We ran r2SCAN meta-GGA on Mg3Nb6O11 (P-3m1) and found that its ρ is 5.66 g/cm³, its energy above the convex hull of competing phases is -18 meV atom⁻¹ and its cohesive energy (E$_{coh}$) is 6.43 eV/atom.
We ran r2SCAN meta-GGA on lanthanum copper oxide (LaCu$_{3}$O$_{6}$) (#15) and found that its ρ is 5.72 g/cm³, its energy above the convex hull of competing phases is 52 meV atom⁻¹ and its cohesive energy (E$_{coh}$) is 4.67 eV/atom.
When yttrium molybdenum nitride (YMo$_{2}$N$_{3}$) (#189) is calculated with r2SCAN meta-GGA, the ρ is 7.29 g/cm³, the energy above the convex hull of competing phases is 52 meV atom⁻¹, the cohesive energy (E$_{coh}$) is 5.96 eV/atom and the DOS(E$_{F}$) is 0.14 per eV per atom.
When Hf3Ta3Bi2 (R32) is calculated with r2SCAN meta-GGA, the ρ is 14.97 g/cm³, the energy above the convex hull of competing phases is 259 meV atom⁻¹, the cohesive energy (E$_{coh}$) is 5.83 eV/atom and the DOS(E$_{F}$) is 0.94 per eV per atom.
We ran r2SCAN meta-GGA on scandium magnesium silicide (ScMg$_{2}$Si$_{2}$) (#14) and found that its ρ is 2.51 g/cm³, its cohesive energy (E$_{coh}$) is 3.71 eV/atom and its DOS(E$_{F}$) is 0.272 per eV per atom.
We ran r2SCAN meta-GGA on In2Si (P-3) and found that its ρ is 5.90 g/cm³, its cohesive energy (E$_{coh}$) is 3.11 eV/atom and its DOS(E$_{F}$) is 0.32 per eV per atom.
We ran r2SCAN+rVV10 on Be$_{2}$CON$_{2}$ (#186) and found that its ρ is 3.17 g/cm³, its energy above the convex hull of competing phases is 256 meV atom⁻¹ and its cohesive energy (E$_{coh}$) is 5.84 eV/atom.
We ran r2SCAN meta-GGA on niobium gallium antimonide (Nb$_{5}$GaSb$_{2}$) (#140) and found that its ρ is 8.84 g/cm³, its energy above the convex hull of competing phases is 9 meV atom⁻¹, its cohesive energy (E$_{coh}$) is 5.40 eV/atom and its DOS(E$_{F}$) is 0.45 per eV per atom.
When zinc-blende CdTe is calculated with r2SCAN+rVV10, the ρ is 5.75 g/cm³ and the cohesive energy (E$_{coh}$) is 2.43 eV/atom. Experiment gives it a density of 5.854 g/cm³ (zincblende) and a cohesive energy of 99 kcal/mol (ZnS type, atomization enthalpy at 298 K, thermochemical cycle).
When BaFe2O3 (I41/amd) is calculated with r2SCAN meta-GGA, the ρ is 5.36 g/cm³, the energy above the convex hull of competing phases is 229 meV atom⁻¹ and the cohesive energy (E$_{coh}$) is 5.11 eV/atom.
When OsTi$_{2}$Sr$_{2}$KO$_{9}$ (#11) is calculated with r2SCAN+U, the ρ is 5.96 g/cm³ and the energy above the convex hull of competing phases is 0 meV atom⁻¹.
When V$_{4}$SiS$_{8}$ (#216) is calculated with r2SCAN meta-GGA, the ρ is 3.53 g/cm³, the energy above the convex hull of competing phases is 32 meV atom⁻¹ and the cohesive energy (E$_{coh}$) is 4.71 eV/atom.
When Ni$_{3}$SiO$_{5}$ (#11) is calculated with r2SCAN+U, the ρ is 4.75 g/cm³ and the energy above the convex hull of competing phases is 332 meV atom⁻¹.
We ran r2SCAN+rVV10 on nickel selenide (NiSe$_{2}$) (#194) and found that its ρ is 5.95 g/cm³, its cohesive energy (E$_{coh}$) is 3.73 eV/atom and its DOS(E$_{F}$) is 0.458 per eV per atom. In experiments on NiSe2 (Pa-3), the density is 6.7948 g/cm³ (300 K).
When zirconium titanium carbide (ZrTi$_{2}$C) (#59) is calculated with r2SCAN meta-GGA, the ρ is 5.29 g/cm³, the energy above the convex hull of competing phases is 55 meV atom⁻¹, the cohesive energy (E$_{coh}$) is 6.18 eV/atom and the DOS(E$_{F}$) is 0.64 per eV per atom.
We ran r2SCAN meta-GGA on manganese iron germanide (Mn$_{3}$FeGe$_{3}$) (#51) and found that its ρ is 7.08 g/cm³, its energy above the convex hull of competing phases is 84 meV atom⁻¹, its cohesive energy (E$_{coh}$) is 3.79 eV/atom and its DOS(E$_{F}$) is 0.45 per eV per atom.
We ran r2SCAN meta-GGA on calcium lanthanum zirconium selenide (CaLa$_{2}$ZrSe$_{6}$) (#14) and found that its ρ is 5.48 g/cm³, its energy above the convex hull of competing phases is 43 meV atom⁻¹ and its cohesive energy (E$_{coh}$) is 5.17 eV/atom.
We ran r2SCAN+rVV10 on CoGeNS$_{2}$ (#29) and found that its ρ is 4.14 g/cm³, its energy above the convex hull of competing phases is 131 meV atom⁻¹ and its cohesive energy (E$_{coh}$) is 4.28 eV/atom.
When Mo$_{2}$B$_{2}$O$_{9}$ (#14) is calculated with r2SCAN meta-GGA, the ρ is 3.59 g/cm³ and the energy above the convex hull of competing phases is 27 meV atom⁻¹.
We ran r2SCAN meta-GGA on the Hf-Mo-Mn compound Hf$_{4}$Mo$_{3}$Mn$_{5}$ (#187) and found that its ρ is 10.54 g/cm³, its energy above the convex hull of competing phases is 16 meV atom⁻¹, its cohesive energy (E$_{coh}$) is 5.04 eV/atom and its DOS(E$_{F}$) is 0.75 per eV per atom.
We ran r2SCAN meta-GGA on RbVF3 (P63/mmc) and found that its ρ is 3.96 g/cm³, its energy above the convex hull of competing phases is 75 meV atom⁻¹ and its cohesive energy (E$_{coh}$) is 4.63 eV/atom.
When beryllium cobalt aluminum oxide (BeCoAlO$_{4}$) (#62) is calculated with r2SCAN+U, the ρ is 4.63 g/cm³ and the energy above the convex hull of competing phases is 34 meV atom⁻¹.
When vanadium molybdenum nitride (V$_{4}$Mo$_{9}$N$_{14}$) (#176) is calculated with r2SCAN meta-GGA, the ρ is 7.96 g/cm³, the energy above the convex hull of competing phases is 41 meV atom⁻¹, the cohesive energy (E$_{coh}$) is 5.82 eV/atom and the DOS(E$_{F}$) is 0.22 per eV per atom.
When chromium carbide (Cr$_{6}$C) (#123) is calculated with r2SCAN meta-GGA, the ρ is 6.51 g/cm³, the energy above the convex hull of competing phases is 33 meV atom⁻¹, the cohesive energy (E$_{coh}$) is 4.05 eV/atom and the DOS(E$_{F}$) is 0.19 per eV per atom.